DFT results

the gas-phase oxidative addition MoCp2 + GeH4 → MoH(GeH3)Cp2 was studied in transition-state theory with Eckart tunneling on ωB97M-V//ωB97X-D3(BJ) (remark: this method missed its lab check on rates; spin-contaminated; needs a change of spin, so may be far slower; another path, which needs no crossing of spins, may set the rate; may be far slower at low pressure), where its log10 of the reaction probability per collision (100 °C, singlet path, high-pressure limit) equals -8.2, its log10 of the reaction probability per collision (200 °C, singlet path, high-pressure limit) equals -7.2, its log10 of the reaction probability per collision (300 °C, singlet path, high-pressure limit) equals -6.5 and its log10 of the reaction probability per collision (400 °C, singlet path, high-pressure limit) equals -6.0.
An O atom (bonded to 3 In and 1 Zn; 3.72 Å from the defect) at an O vacancy (charge +2; the missing O was bonded to 1 In, 1 Ga and 2 Zn; nearest metals Zn at 1.9 Å, Zn at 2.2 Å, Ga at 2.4 Å, In at 2.6 Å and Zn at 3.1 Å) in amorphous 5:1:6 indium-gallium-zinc oxide was studied in r2SCAN (remark: not checked against measurements; a learned potential made the glass; without the cell's charged background, about 0.2 eV higher per unit of positive charge; with the core hole its sign may differ), where its initial-state O 1s binding-energy shift (relative to its element's mean in the defect-free film) equals -0.08 eV and its initial-state O 1s binding-energy shift (relative to the same atom without the defect) equals 0.07 eV.
One Kr atom in amorphous Ta2O5 (at one cell's bottleneck, in a ring of 6 Ta and 6 O atoms, centred 1.67 Å from the nearest atom of the undisturbed glass, closest contact Kr to O 2.55 Å) was studied in PBE0-D3(BJ) on r2SCAN+rVV10 geometries (remark: not checked against measurements; a learned potential made the glass; bonds of the glass change; the energy may include a settling of the glass), where its barrier to permeation (highest point of the easiest path through the glass, relative to the free gas) equals 3.41 eV and its barrier to diffusion (highest point of the easiest path through the glass, relative to the lowest site) equals 2.81 eV.
Within RPBE-D3//r2SCAN+rVV10, SiMe3Cl adsorbed on bare amorphous Al2O3 (coverage 0.90 per nm², intact) (remark: not checked against measurements; one small patch, and a learned potential made the glass; at best metastable, as a reacted form is lower in r2SCAN+rVV10) is found to have an adsorption energy (negative if bound) of -0.84 eV.
A Si atom (bonded to 2 O at 1.65 to 1.66 Å and 2 N at 1.70 to 1.71 Å; 1.6 Å from the defect's centre; 1.3 Å into the amorphous Si3N4 from the interface) at an O vacancy (charge +2; 0.2 Å into the amorphous SiO2 from the interface) in a stack of SiO2 on Si3N4 was studied in PBEsol ΔSCF on HSE06 geometries (remark: atoms' shifts narrowly missed their lab check; one small model of the interface; the defect has rebonded away from its first site; the frozen core made Si's shifts 12% too large in test molecules; not converged with the cell's size), where its core-level Si 2p binding-energy shift (relative to the same atom without the defect) equals 1.67 eV and its initial-state part of the Si 2p shift (relative to the same atom without the defect) equals 1.77 eV.
Within rev-vdW-DF2//r2SCAN+rVV10, BF3/aminated m-HfO2(001) (3.8 μ-NH2 and 3.8 μ-OH per nm²) (coverage 0.95 per nm², intact) (remark: not checked against measurements; the surface is metastable, as it has a lower form) is found to have an adsorption energy (negative if bound) of -1.38 eV.
Within r2SCAN, an H atom (of a hydroxyl; nearest O at 0.999 and 1.60 Å; its O has Zn at 1.91 Å (which has 5 O), In at 2.15 Å (6 O), In at 2.59 Å (6 O)) at interstitial H (charge -1; as a hydroxyl; nearest metals Zn at 2.3 Å, In at 2.4 Å, In at 2.5 Å, In at 3.0 Å and In at 3.2 Å) in amorphous 3:1:1 indium-gallium-zinc oxide (remark: such values missed their lab check, which had only other elements; a learned potential made the glass; it may ionize in a larger cell; metals trap two of the electrons, and in HSE06 such forms are almost never as stable as charge +1) is found to have a quadrupole coupling C_Q of ²H of 0.189 MHz and a field-gradient asymmetry η of 0.08.
Within HSE06, a P substitutional on N (P(N)) in Al7BN8 (#8) (an ordered alloy, on the 2a site with 1 B + 3 Al neighbours at a mean 1.83 Å) (remark: the host's gap may be too narrow) is found to have a transition level above valence band (+4/+2) of 1.08 eV, a transition level below conduction band (+4/+2) of 3.97 eV, a transition level above valence band (+2/0) of 1.29 eV and a transition level below conduction band (+2/0) of 3.75 eV.